{"formula": "AlSb", "sg": "F-43m", "case": "Cl_Sb, uncharged defect, chlorine relaxed away from the ideal site, effectively an interstitial with an adjacent vacancy", "xc": "PBEsol", "remark": "rough, as a distortion around the defect is nearly unstable", "stretching force constant between Cl and Al (the 2 nearest Al among the neighbors of Cl and of its starting site) [eV/Å²]": 1.2, "stretching force constant between Cl and Al (the 3rd to 4th nearest Al among the neighbors of Cl and of its starting site) [eV/Å²]": 0.3}